First-principles data

- HfZrTiSe6 (Cm, no. 8): HSE06+D3 shortest Zr–X distance (X in the first shell) 2.656 Å, longest Zr bond length in the first coordination shell 2.694 Å
- ordered Hf0.25Zr0.25Ti0.5Si2 (Pm, no. 6): r²SCAN shortest Zr–X distance (X in the first shell) 2.689 Å, longest Zr bond length in the first coordination shell 2.882 Å
- zirconium triselenide (P2_1/m, no. 11): HSE06+D3 shortest Zr–X distance (X in the first shell) 2.723 Å, longest Zr bond length in the first coordination shell 2.870 Å
- Zr4Ti4CuAg3 (Cm, no. 8): r²SCAN shortest Zr–X distance (X in the first shell) 2.941 Å, longest Zr bond length in the first coordination shell 3.148 Å